Simulation summary

RhH(CO)4 adsorbed on Rh(111) precovered with 9.9 H per nm², 1.01 nm² cell / RPBE//rev-vdW-DF2 (remark: the same calculation in rev-vdW-DF2 missed its lab check on clean surfaces; an adsorbed state may be short-lived; it may split as it lands; a bond is so stretched that an adsorbate may be little more than its pieces) / coverage-induced change in adsorption energy from the clean surface (positive if weaker) 0.39 eV
AlH(CH3)2 adsorbed on Al-terminated θ-CuAl2(001) precovered with 1.1 iPr-amd per nm², 1.83 nm² cell, iPr-amd: N,N'-diisopropylacetamidinate / rev-vdW-DF2 (remark: this method missed its lab check on clean surfaces; the clean surface's cell may differ in width) / coverage-induced change in adsorption energy from the clean surface (positive if weaker) -0.02 eV
SiH4_ad on the CoSi(100) facet terminated by both Co and Si and already bearing PF3 at a surface density of 4.3 nm⁻², periodic surface cell of 1.17 square nanometres / rev-vdW-DF2 (remark: this method missed its lab check on clean surfaces; it may split as it lands) / coverage-induced change in adsorption energy from the clean surface (positive if weaker) 0.05 eV
SiHCl2 on Si-terminated tetragonal WSi2(112) in the presence of preadsorbed fluorine (14.5 × 10¹⁴ atoms/cm²), periodic surface cell of 1.24 square nanometres / RPBE//rev-vdW-DF2 (remark: the same calculation in rev-vdW-DF2 missed its lab check on clean surfaces; the surface itself rearranges; the layer rearranges into a higher form than its reference, and a lower one may exist; an adsorbed state may be short-lived; the layer has a lower arrangement that the search missed; may include a further rebuilding of the surface) / coverage-induced change in adsorption energy from the clean surface (positive if weaker) 1.56 eV
CHOH adsorbate on Mo(321) precovered with acetylacetonate (acac) at an areal density of 1.8 nm⁻², 1.67 nm² cell, acac: acetylacetonate / r2SCAN+rVV10//rev-vdW-DF2 (remark: the same calculation in rev-vdW-DF2 missed its lab check on clean surfaces; the layer has a lower arrangement that the search missed; the clean surface's cell may differ in width) / coverage-induced change in adsorption energy from the clean surface (positive if weaker) 0.00 eV
N atom on hexafluoroacetylacetonate-precovered Ir(111), 1.9 hfac per nm², 1.61 nm² cell, hfac: hexafluoroacetylacetonate / rev-vdW-DF2 (remark: this method missed its lab check on clean surfaces; the clean surface's cell may differ in width) / coverage-induced change in adsorption energy from the clean surface (positive if weaker) 0.09 eV
atomic H adsorbed on Si-terminated CoSi2(111) precovered with 2.7 Me-amd per nm², 1.49 nm² cell, Me-amd: N,N'-dimethylacetamidinate / r2SCAN+rVV10//rev-vdW-DF2 (remark: the same calculation in rev-vdW-DF2 missed its lab check on clean surfaces; the layer rearranges into a lower form than its reference; the clean surface's cell may differ in width) / coverage-induced change in adsorption energy from the clean surface (positive if weaker) 0.03 eV
HCOO* on dmpd-precovered Ru(0001) (1.3 dmpd/nm²), 1.59 nm² cell, dmpd: 2,4-dimethylpentadienyl / RPBE//rev-vdW-DF2 (remark: the same calculation in rev-vdW-DF2 missed its lab check on clean surfaces; the clean surface's cell may differ in width) / coverage-induced change in adsorption energy from the clean surface (positive if weaker) -0.01 eV
AlH3(N(CH3)3) adsorbed on Al-terminated RuAl(100) precovered with 3.1 (Cp) per nm², periodic surface cell of 1.61 square nanometres / rev-vdW-DF2 (remark: this method missed its lab check on clean surfaces; the clean surface's cell may differ in width) / coverage-induced change in adsorption energy from the clean surface (positive if weaker) 0.90 eV
SiCl4 on Ni/Si-terminated NiSi(111) with 1.9 dmap nm⁻² preadsorbed, 1.54 nm² cell, dmap: 1-dimethylamino-2-propoxide / RPBE//rev-vdW-DF2 (remark: the same calculation in rev-vdW-DF2 missed its lab check on clean surfaces; the layer has a lower arrangement that the search missed; the clean surface's cell may differ in width) / coverage-induced change in adsorption energy from the clean surface (positive if weaker) 0.11 eV
H2 adsorbed on Ru/Si-terminated CsCl-type RuSi(110) precovered with 14.4 Si per nm², 0.97 nm² cell / r2SCAN+rVV10//rev-vdW-DF2 (remark: the same calculation in rev-vdW-DF2 missed its lab check on clean surfaces; it binds differently on the clean surface) / coverage-induced change in adsorption energy from the clean surface (positive if weaker) 0.43 eV
Pt(CH3)3Cp adsorbed on Si-terminated PtSi(011) (axes b < a < c) precovered with 15.8 Si per nm², periodic surface cell of 1.58 square nanometres / RPBE//rev-vdW-DF2 (remark: the same calculation in rev-vdW-DF2 missed its lab check on clean surfaces; the search may have missed a lower arrangement of the layer; it binds differently on the clean surface) / coverage-induced change in adsorption energy from the clean surface (positive if weaker) 0.28 eV